First-principles data

## O₂Si-back-bonded Si dangling bond near the SiO₂/Si(110) interface, 1.4 Å into the amorphous SiO2 from interface 1, total charge 0, reaction: Si-F + H2O → Si-OH + HF
r²SCAN+rVV10 results
remark: one path at one site in one model; not checked against measurements
energy of the initial state relative to the neutral passivated site alone and H2O in the gas: -0.61 eV

## a Ga dangling bond (backed by two As and one O) near the interface of Al2O3 on cation-terminated In0.5Ga0.5As(001), 0.5 Å into the In0.5Ga0.5As from interface 2, the lower cation-terminated (001) face of In0.5Ga0.5As against Al2O3, total charge 0, reaction: Ga-F + H2O → Ga-OH + HF
r²SCAN results
remark: one path at one site in one model; an end point may not be fully relaxed; the path dips below its start; not checked against measurements
energy of the initial state relative to the neutral passivated site alone and H2O in the gas: 0.15 eV

## Si dangling bond with two Si and one O back bonds near the Si(001)/HfO₂ interface, 0.6 Å into the Si from interface 2, the lower (001) face of Si against HfO2, total charge 0, reaction: Si-H + H2O → Si-OH + H2
r²SCAN results
remark: one path at one site in one model; not checked against measurements
energy of the initial state relative to the neutral passivated site alone and H2O in the gas: -0.26 eV
energy of the transition state relative to the neutral passivated site alone and H2O in the gas: 1.42 eV
energy of the final state relative to the neutral passivated site alone and H2O in the gas: -1.12 eV

## As dangling bond (back-bonded to two Ga) near the Al₂O₃/As-terminated GaAs(001) interface, 0.7 Å into the GaAs from interface 1, the upper As-terminated (001) face of GaAs against Al2O3, total charge 0, reaction: among the atoms of As-H + H2O, a step that breaks As-H and O-H and forms As-As, Al-O and H-H
r²SCAN+rVV10 results
remark: one path at one site in one model; not checked against measurements
energy of the initial state relative to the neutral passivated site alone and H2O in the gas: -0.66 eV
energy of the final state relative to the neutral passivated site alone and H2O in the gas: -1.31 eV